According to r²SCAN+rVV10, Fm-3m MgS(100) on F-43m GaAs(100) has an interface separation energy of 0.417 J/m², a shortest distance across the interface of 2.46 angstrom and an interface dipole potential of -1.04 eV.